First-principles data

crystal; symmetry; system; theory; formation energy [eV per atom]
Sc3AsSe; R3m; -; DFT-r2SCAN; -1.3
Zr5Lu8O22; Amm2; -; r2SCAN0; -3.8
NbPaO5; Pnma; -; DFT-r2SCAN; -3.4
NiCoP4; P2_12_12; -; DFT-PBEsol; -0.6
Sr3Hf2O7; Cmc21; -; DFT-r2SCAN; -3.5
Pb3TlSr4; Im-3m; -; DFT-r2SCAN; -0.6
Cr12O19; R-3; -; r2SCAN+U; -2.3
ThRhPd2; P4/mmm; no spin; r2SCAN+rVV10; -0.9